When CdHgZn3S5 (cadmium mercury zinc sulfide) [R3m] is calculated with PET-OMAD-S (machine-learned potential), the minimum optical phonon frequency ω_min at the Γ point (imaginary modes negative) is 27.19 cm⁻¹.
We ran hybrid DFT (HSE06) on GaP (gallium phosphide) [C2/m] and found that its theoretical band gap E_g is 1.4 eV. Experimentally, GaP (F-43m) has a band gap of 2.3 eV (p-type).
When a (010) slab of NiSi (nickel silicide) (about 10 Å thick, with Co for the outermost Ni) is calculated with DFT (PBEsol), the workfunction is 5.0 eV.
When a neutral Cd vacancy in CdAs2 [I4122] (24-atom cell, Cd-rich) is calculated with DFT (PBEsol), the ΔE_f is 2.0 eV.
When the CdSiCS(11-20) surface [P3m1] (8.3 Å film) is calculated with AM05 (remark: doubtful: it includes the strain energy of another functional's geometry), the γ_surf is 0.5 J/m2.
When a neutral Li interstitial in CsGaTe2 [C2/c] (32-atom cell) is calculated with DFT (PBEsol), the largest displacement of a host atom is 0.482 Å.
When germanium substituting for phosphorus (site 1 of 3) in In2Ga2P3As [R3m] (8.33% Ge) is calculated with PBE+D3, the theoretical energy separation between the highest filled and lowest empty states is 0.000 eV.
When a neutral lithium interstitial in low quartz (SiO2) (27-atom cell, Si-rich) is calculated with DFT (PBE), the ΔE_f is 1.3 eV.